Task: estimate the r2SCAN result for a neutral Fᵢ center in Ca₄GeSe₅ (space group I4) (30 atoms/cell).
Answer: M_tot per cell 1 μ_B and maximum local spin moment 0.173 μ_B

Q: What does AM05 give for a N(O) center (next to 1 Fe) in K₂NaFeO₃ (space group Cmme) (1/12 substitution)?
A: The M_tot per cell is 1 μ_B and the maximum local spin moment is 3.537 μ_B.

Q: What does HLE16 give for a S(I) center (2-fold site) in PoI₄ (space group P1̄) (1/24 substitution)?
A: The M_tot per cell is 0.995 μ_B and the maximum local spin moment is 0.431 μ_B.

Task: estimate the PBEsol result for Ru substituting for As in InAsS4 (space group I-4) (1 in 5).
Answer: M_tot per cell 0.999 μ_B and maximum local spin moment 0.447 μ_B

Task: estimate the r2SCAN result for a neutral V(As) center (site 2 of 2) in Ga₆P₃As₂Sb (space group Pm) (24 atoms/cell) (remark: doubtful).
Answer: M_tot per cell 0.333 μ_B and maximum local spin moment 0.038 μ_B

Task: estimate the vdW-DF2 result for a Br(S) center (next to 2 Ti and 1 Zr) in ZrTiS₄ (space group C2/m) (1/24 substitution) (remark: doubtful).
Answer: M_tot per cell 0.378 μ_B and maximum local spin moment 0.109 μ_B

Q: What does LDA give for a neutral V(N) center (next to 4 Al) in GaAl₂N₃ (space group I4̄m2) (54 atoms/cell)?
A: The M_tot per cell is 0.999 μ_B and the maximum local spin moment is 0.043 μ_B.

Q: What does r2SCAN+D3(BJ)-ATM give for Cd substituting for Ag in Ag3NbS4 (space group P-43m) (1 in 12)?
A: The M_tot per cell is 1 μ_B and the maximum local spin moment is 0.283 μ_B.

Task: estimate the HSE06+D3(BJ) result for a neutral Po(Sc) center in ScPoBr (space group Pmmn) (24 atoms/cell) (remark: doubtful).
Answer: M_tot per cell 1 μ_B

Q: What does HSE12 give for a neutral V(S) center (site 2 of 7) in a sheet of Hf₄S₇Se (36 atoms/cell) (remark: doubtful)?
A: The M_tot per cell is 0.000 μ_B.

Task: estimate the LDA result for a B(C) center in TiSiC₂ (space group P4̄m2) (1/16 substitution).
Answer: M_tot per cell 1 μ_B and maximum local spin moment 0.484 μ_B

Q: What does r2SCAN+rVV10 give for a neutral Nᵢ center in Ti₃In (space group Fm3̄m) (32 atoms/cell) (remark: doubtful)?
A: The M_tot per cell is 20.78 μ_B.

Q: What does r2SCAN give for K substituting for W (5-fold site) in La2W2O9 (space group P-1) (1 in 4)?
A: The M_tot per cell is 5 μ_B and the maximum local spin moment is 1.084 μ_B.

Q: What does r2SCAN+rVV10 give for a neutral F vacancy in LiCoSO4F (space group P-1) (32-atom cell)?
A: The M_tot per cell is 11 μ_B and the maximum local spin moment is 2.603 μ_B.

Task: estimate the LDA result for a neutral F interstitial in elpasolite-type K2LiFeF6 (space group Fm-3m) (30-atom cell).
Answer: M_tot per cell 14 μ_B and maximum local spin moment 4.070 μ_B

Task: estimate the PBEsol+U result for a neutral vanadium self-interstitial in NbVO₅ (space group P4/nmm) (28 atoms/cell).
Answer: M_tot per cell 5 μ_B and maximum local spin moment 2.244 μ_B

Q: What does LDA give for Co substituting for Si in chalcopyrite MgSiAs2 (space group I-42d) (1 in 10)?
A: The M_tot per cell is 1 μ_B and the maximum local spin moment is 0.748 μ_B.

Q: What does HSE06 give for Fe substituting for Co (next to 9 Co and 3 Ru) in Ru2Co5Ni3 (space group P3m1) (20% Fe) (remark: doubtful)?
A: The M_tot per cell is 14.33 μ_B.

Q: What does PBEsol give for Zr substituting for Sc (site 3 of 3) in Sc3In2Al3N8 (space group R3m) (16.7% Zr) (remark: doubtful)?
A: The M_tot per cell is 0.238 μ_B and the maximum local spin moment is 0.067 μ_B.

Task: estimate the vdW-DF2 result for a B(C) center in RbCuC₂ (space group P4₂/mmc) (1/16 substitution).
Answer: M_tot per cell 1 μ_B and maximum local spin moment 0.436 μ_B

Task: estimate the r2SCAN result for a Sb(Mo) center in W₃MoSe₄Te₄ (space group P6̄m2) (1/4 substitution) (remark: doubtful).
Answer: M_tot per cell 0.129 μ_B and maximum local spin moment 0.038 μ_B

Q: What does TASK give for a neutral V(Br) center (site 2 of 2) in NaLi₂BiBr₆ (space group R3) (40 atoms/cell)?
A: The M_tot per cell is 0.996 μ_B and the maximum local spin moment is 0.474 μ_B.

Task: estimate the r2SCAN+D3(BJ) result for a neutral v(F) center (site 5 of 5) in NaHf₂VF₁₁ (space group C2/m) (30 atoms/cell).
Answer: M_tot per cell 7 μ_B and maximum local spin moment 2.517 μ_B

Task: estimate the PBEsol result for H substituting for O (site 1 of 3) in θ-Al2O3 (space group C2/m) (8.33% H).
Answer: M_tot per cell 1 μ_B and maximum local spin moment 0.080 μ_B